DFT results

According to DD-PBE0 on HSE06 geometries, a molybdenum-for-zirconium substitution in monoclinic ZrO2 (charge -1, spin 3/2, about C1 symmetry, nucleus: Zr with 7 O at 2.06 to 2.27 Å, 3.18 Å from the atom with the most spin) (remark: hardly checked against measurements for such a metal; the isotropic part lacks core polarization) has a b(⁹¹Zr) (axial hf coupling, A∥ = a + 2b) of -0.26 MHz.